Computed values

* WMoSeTe₂S in P3m1: DFT (r2SCAN) directionally averaged hole effective mass (harmonic mean) 0.995 m_e
* molybdenum(IV) telluride, two-dimensional (2D) nanosheet: DFT (PBE) directionally averaged hole effective mass (harmonic mean) 0.700 m_e
* YGaAl₄N₆ in Cm, +1% isotropic strain within the (001) plane: DFT (PBE) (remark: doubtful) directionally averaged hole effective mass (harmonic mean) 2.132 m_e
* Ge₂N₂O in Cmc2₁: DFT-LDA directionally averaged hole effective mass (harmonic mean) 1.716 m_e
* ZnGeO₂ in Cmc2₁: rev-vdW-DF2 directionally averaged hole effective mass (harmonic mean) 0.708 m_e
* Sn₃S₂Se₄ in P3m1: PBE+D3 directionally averaged hole effective mass (harmonic mean) 0.640 m_e
* aluminum orthotantalate in Cmmm: DFT (PBEsol) directionally averaged hole effective mass (harmonic mean) 1.569 m_e
* Cu₂InGaO₄ in P3̄m1: revPBE (remark: doubtful) directionally averaged hole effective mass (harmonic mean) 3.123 m_e
* InGa₂P₃ in P3m1: GLLB-SC directionally averaged hole effective mass (harmonic mean) 0.251 m_e
* W₃MoS₅Se₃ in Pm, pressure: 8 GPa: GFN1-xTB (tight binding) directionally averaged hole effective mass (harmonic mean) 0.531 m_e
* ScInGa₂O₆ in P3̄m1: DFT (PBE) directionally averaged hole effective mass (harmonic mean) 2.203 m_e
* Ge₂SiN₄ in Cc, -1.5% isotropic strain within the (001) plane: PBE+D3(BJ) (remark: doubtful) directionally averaged hole effective mass (harmonic mean) 1.374 m_e
* RbCuMnS₂ in I4̄m2, +1% isotropic strain within the (100) plane: vdW-DF-cx directionally averaged hole effective mass (harmonic mean) 1.150 m_e, maximum local spin moment 3.744 Bohr magnetons
* Li₂ZrMoO₆ in R3: SCAN directionally averaged hole effective mass (harmonic mean) 2.151 m_e
* cubic double perovskite Sr₂GaSbO₆: DFT (PBEsol) (remark: doubtful) directionally averaged hole effective mass (harmonic mean) 0.955 m_e
* MgCd2ZnTe4 in Cm, -0.5% uniaxial strain along [001]: DFT (PBE) directionally averaged hole effective mass (harmonic mean) 0.214 m_e, strain energy per atom 0.136 meV atom⁻¹, uniaxial stress σ (positive in tension) -0.204 GPa
* AgCu₇O₄ in P2/m, (010) in-plane biaxial strain of +1.5%, no out-of-plane cell relaxation: DFT (PBEsol) (remark: doubtful) directionally averaged hole effective mass (harmonic mean) 0.641 m_e
* Na₅ClBr₄ in I4/mmm: DFT (r2SCAN) directionally averaged hole effective mass (harmonic mean) 1.335 m_e
* HfZrGe₂O₈ in C222: DFT (PBE) (remark: doubtful) directionally averaged hole effective mass (harmonic mean) 5.464 m_e
* magnesium metastannate in R3m: vdW-DF-cx directionally averaged hole effective mass (harmonic mean) 1.481 m_e
* La₃YO₆ in P3m1, +1% isotropic strain within the (0001) plane: DFT (PBEsol) (remark: doubtful) directionally averaged hole effective mass (harmonic mean) 3.106 m_e
* wurtzite gallium monophosphide, -0.75% isotropic strain within the (0001) plane: DFT-LDA directionally averaged hole effective mass (harmonic mean) 0.255 m_e, strain energy per atom 1.578 meV atom⁻¹, average of the two in-plane principal stresses (tension taken as positive) -1.622 GPa; vs experiment: unstrained GaP (F-43m): hole mass 0.5 m_e (mean value)
* TiGeSi₂O₈ in Immm: DFT (PBEsol) directionally averaged hole effective mass (harmonic mean) 1.481 m_e
* CoAlO₃ in R3̄, pressure: 6 GPa: DFT (PBE) (remark: doubtful) directionally averaged hole effective mass (harmonic mean) 3.978 m_e